DFT results

DFT-r2SCAN run on Zr₃IrCuNiAl₃ [P6̄] finished: ρ_calc = 7.444 g/cm³, average distance from each atom to its closest neighbor = 2.608 Å, a-axis length = 6.991 Å, lattice constant c = 3.526 Å, mean distance between the copper site and the 9 closest atoms = 2.743 Å
SG4 run on LaTaN₂O [Ima2] finished: atomic volume = 13.0 Å³ per atom
DFT-r2SCAN run on ZrCuIn₅ [P4/mmm] finished: electrical resistivity at 300 K = 44.9 μΩ-cm
MGGAC run on IrSn₂ [P4₂/mnm] finished: calculated bandgap energy = 0.00 eV [expt.: IrSn2 (Fm-3m): band gap = 0 eV (a metal, no gap)]
WC run on zinc-blende beryllia (remark: doubtful: it includes the strain energy of another functional's geometry) finished: relative energy E_rel (reference: P42/mnm structure) = -12.22 meV per atom
GW (G0W0 from r2SCAN) run on Ga2Hf2O7 [C2/m] finished: calculated bandgap energy = 4.58 eV
optB88-vdW run on TaPd [P4/mmm] finished: softest optical mode frequency at q = 0 (negative if unstable) = 120.0 cm⁻¹
PET-OMat-S (machine-learned potential) run on La₂PdCu [P4/mmm] finished: bulk modulus B = 58 GPa
HISS run on Ta₄ZrRh [P4/mmm] finished: DOS near EF (about ±0.2 eV) = 0.725 states/eV per atom
DFT-r2SCAN run on Nb2N2SO [P-1] finished: calculated bandgap energy = 0.63 eV
PET-OMAD-S (machine-learned potential) run on TlCdRhCl₆ [P312], (101̄0) plane strained biaxially by +1%, remaining dimensions unchanged finished: softest optical mode frequency at q = 0 (negative if unstable) = 24.98 cm⁻¹
mBEEF run on Ag₂Sb₂Se₃S₃ [Cm] finished: enthalpy of formation = 0.02 eV atom⁻¹
rVV10 run on HfVTi₂S₈ [P3m1], lattice fixed to that of HfZrTi₂S₈ finished: largest single-site spin moment (m_max) = 1.155 μB
TPSS run on Ti2MoWGe4Si4 [C222] finished: DOS near EF (about ±0.4 eV) = 0.369 states/eV per atom
DFT-r2SCAN run on Mg₂La₃In [Cmmm] finished: a-axis length = 5.576 Å, b lattice parameter = 16.82 Å, lattice constant c = 4.012 Å, ρ_calc = 5.118 g/cm³, average distance from each atom to its closest neighbor = 3.415 Å
DFT-r2SCAN run on Cd₃ZnSe₄ [Cm] finished: hole eff. mass (directional harmonic avg.) = 0.299 m_0
DFT-r2SCAN run on V₄Pd [Fmmm] finished: bulk modulus B = 199 GPa
AM05 run on Sr3Mg2CoO6 [C2] finished: enthalpy of formation = -2.33 eV atom⁻¹
DFT-r2SCAN run on BaPdSiGe₂ [I4mm] finished: a-axis length = 4.547 Å, lattice constant c = 10.20 Å, ρ_calc = 6.570 g/cm³, average distance from each atom to its closest neighbor = 2.708 Å
DFT-HSE06 run on Y₃Ru₂In [P4/mmm], -2% isotropic strain within the (110) plane finished: softest optical mode frequency at q = 0 (negative if unstable) = 66.53 cm⁻¹
DFT (LDA) run on Cu₂FeI₄ [I4̄2m] finished: DOS near EF (about ±0.4 eV) = 0.508 states/eV per atom, largest single-site spin moment (m_max) = 3.137 μB
DFT-r2SCAN run on Zr2RuHg [P4/mmm] finished: atomic volume = 19.4 Å³ per atom
PBEsol+SOC run on Sc2IrZn [Fm-3m] finished: DOS near EF (about ±0.2 eV) = 0.568 states/eV per atom
DFT-HSE06 run on Ga5B3P8 [R3m], on the lattice of Ga5B3As8 finished: calculated smallest direct gap = 1.420 eV